Simulation summary

[r²SCAN] Pd5AuGa6 (Cmmm, No. 65): formation energy = -0.5 eV per atom
[r²SCAN] RbPb2YF8 (Pmmm, No. 47): formation energy = -3.2 eV per atom